Computed values

We ran DFT (PBE) on a thin (010)-oriented layer of NbWO₄ (about 11 Å thick ({110} on the underlying tetragonal axes), with S for the outermost O) and found that its density of electronic states g(E) within roughly 0.2 eV on either side of the Fermi level is 0.511 states/eV per atom.
We ran DFT (LDA) on the (100) surface plane of RuPd₂NiGe₂ [P4/nmm] (7.3 Å film) and found that its density of electronic states g(E) within roughly 0.2 eV on either side of the Fermi level is 0.721 states/eV per atom.
We ran DFT (r2SCAN) on monoclinic CoGe and found that its density of electronic states g(E) within roughly 0.2 eV on either side of the Fermi level is 0.491 states/eV per atom.
We ran DFT (LDA) on an isolated sheet of 1T-TiSe₂ (5 layers) and found that its density of electronic states g(E) within roughly 0.2 eV on either side of the Fermi level is 0.323 states/eV per atom.
We ran DFT (PBEsol) on a thin (110)-oriented layer of Sn (about 12 Å thick) and found that its density of electronic states g(E) within roughly 0.2 eV on either side of the Fermi level is 0.568 states/eV per atom.
We ran DFT (PBE) on CrSi2-type TaGe₂ and found that its density of electronic states g(E) within roughly 0.2 eV on either side of the Fermi level is 0.375 states/eV per atom.
We ran DFT (PBEsol) on the (11-20) surface plane of TaHgS₂ [R-3m] (6.6 Å film) and found that its density of electronic states g(E) within roughly 0.2 eV on either side of the Fermi level is 0.412 states/eV per atom.
We ran DFT (r2SCAN) on CoAl2 [I4/mmm] and found that its density of electronic states g(E) within roughly 0.2 eV on either side of the Fermi level is 0.470 states/eV per atom, its Fermi-surface average of vF is 3.273 10⁵ m/s, its VRH shear modulus G is 70.01 GPa, its VRH-averaged elastic modulus E is 183.0 GPa, its stiffness matrix element C11 is 189.6 GPa and its stiffness matrix element C12 is 168.0 GPa.
When SnCSi₆ [R3m] is calculated with DFT (LDA), the density of electronic states g(E) within roughly 0.2 eV on either side of the Fermi level is 0.091 states/eV per atom.
We ran DFT (PBE) on PbCdTe₂ [R-3m] (remark: doubtful) and found that its density of electronic states g(E) within roughly 0.2 eV on either side of the Fermi level is 0.096 states/eV per atom.
We ran r²SCAN+D3(BJ)+SOC on a (100) film of Te (about 11 Å thick, with S for the outermost Te) and found that its density of electronic states g(E) within roughly 0.2 eV on either side of the Fermi level is 0.608 states/eV per atom.
We ran r²SCAN+rVV10 on the (0001) surface plane of W₄Cr [R-3m] (13.5 Å film) and found that its density of electronic states g(E) within roughly 0.2 eV on either side of the Fermi level is 0.670 states/eV per atom.